{"formula": "HfTi2N4", "sg": "Cmcm, no. 63", "xc": "DFT-PBEsol", "incompressibility [GPa]": 270}
{"formula": "Sr7MgTa16O48", "sg": "Cm, no. 8", "xc": "r²SCANh", "volume [Å3/atom]": 13.0}
{"formula": "In31TiN32", "sg": "Pm-3m, no. 221", "xc": "r²SCANh", "net magnetization [Bohr magnetons per atom]": 0.00}
{"formula": "La2GaN3", "sg": "C2/c, no. 15", "xc": "r²SCAN+rVV10", "volume [Å3/atom]": 15.4}
{"formula": "Ca3Ir", "sg": "Pnma, no. 62", "case": "(010) surface plane", "xc": "DFT-r2SCAN", "remark": "on (010), next to Ca and Ir", "r2SCAN N2* dissociation barrier [eV]": 1.05, "dissociative adsorption barrier of gas-phase N2 (r2SCAN) [eV]": 0.33, "E_ads(dissociated N2, adjacent fragments, r2SCAN) [eV]": -2.04, "N2 dissociation TS energy (r2SCAN) [eV]": 0.326}
{"formula": "Hf2TaN4", "sg": "Fd-3m, no. 227", "case": "(100) surface plane", "xc": "DFT-r2SCAN", "DFT-r2SCAN adsorption energy of atomic hydrogen [eV]": -0.75, "DFT-r2SCAN adsorption energy of atomic sulfur [eV]": -2.15, "r2SCAN-calculated ΔΔE_ads(H − S) [eV]": 1.40}
{"formula": "Mg4Te3Se", "sg": "P-4m2, no. 115", "xc": "r²SCAN+rVV10", "ρ_calc [g/cm3]": 3.70, "decomposition energy (negative if stable) [meV per atom]": 19, "cohesive energy of the solid [eV atom⁻¹]": 3.31}
{"formula": "AlZr6N3", "sg": "P21/m, no. 11", "xc": "DFT-r2SCAN", "ρ_calc [g/cm3]": 6.33, "decomposition energy (negative if stable) [meV per atom]": 94, "cohesive energy of the solid [eV atom⁻¹]": 6.47, "total density of states (TDOS) at EF [per eV per atom]": 0.56}
{"formula": "Hf4Bi3Te", "sg": "P-6m2, no. 187", "xc": "DFT-r2SCAN", "incompressibility [GPa]": 87}
{"formula": "MnCo8", "sg": "I4/mmm, no. 139", "xc": "DFT-r2SCAN", "modulus of rigidity [GPa]": 81, "Young's modulus [GPa]": 214}
{"formula": "BiSbTe3", "sg": "R3m, no. 160", "xc": "r²SCAN+D4", "E_form [eV atom⁻¹]": -0.20}
{"formula": "Ti2As", "sg": "I4/mmm", "xc": "DFT-r2SCAN", "volume [Å3/atom]": 15.9}
{"formula": "DyZnPO", "sg": "R-3m, no. 166", "xc": "DFT-r2SCAN", "remark": "no self-trapped carrier was found", "hole self-trapping energy [eV]": 0.00}
{"formula": "Cs7RbHg4Ge4Te16", "sg": "F222, no. 22", "xc": "HSEsol", "ρ_calc [g/cm3]": 5.82, "decomposition energy (negative if stable) [meV per atom]": 7}
{"formula": "orthorhombic lead(II) zirconate", "case": "Bi_Zr", "xc": "r²SCAN, against HSE06's band edges", "defect donor level below the conduction band edge [eV]": 2.44, "acceptor ionisation energy (EA − EV) [eV]": 1.42, "trap depth of the deepest defect level, relative to the nearest band edge [eV]": 1.42}
{"formula": "BaPdAs2", "sg": "Cmcm, no. 63", "case": "(001) surface plane", "xc": "DFT-r2SCAN", "WF [eV]": 3.43}
{"formula": "BiSnSe2I", "sg": "Pnma, no. 62", "xc": "r²SCAN+rVV10", "volume [Å3/atom]": 32.3}
{"formula": "boron monoselenide", "sg": "R-3m, no. 166", "xc": "r²SCAN+D4", "volume [Å3/atom]": 16.3}
{"formula": "MgHfF6", "sg": "Fm-3m", "xc": "r²SCAN+U, scaled to measurement", "Eem(Mn²⁺) from r²SCAN+U [eV]": 2.12}
{"formula": "MnFeCo2", "sg": "Fm-3m", "case": "(331) surface", "xc": "DFT-r2SCAN", "WF [eV]": 4.32}
{"formula": "RuCu2Zn5", "sg": "I4/mmm, no. 139", "case": "(116) surface plane", "xc": "DFT-r2SCAN", "E_surf [J/m^2]": 1.46}
{"formula": "α-dibismuth triselenide", "xc": "r²SCAN+D4", "barrier height for layer gliding [meV/Å^2]": 2.08, "interlayer slip barrier (harder-to-shear interface if there are two) [meV/Å^2]": 2.08}
{"formula": "alpha-diantimony tritelluride", "experimental value": "band gap = 0.3 eV (tetradymite, 298 K)", "xc": "DFT-HSE06", "calculated E_gap [eV]": 0.26}
{"formula": "NiPt15Si8", "sg": "I-4m2, no. 119", "xc": "DFT-r2SCAN", "ρ_calc [g/cm3]": 14.55, "decomposition energy (negative if stable) [meV per atom]": 9, "cohesive energy of the solid [eV atom⁻¹]": 6.05, "total density of states (TDOS) at EF [per eV per atom]": 0.26}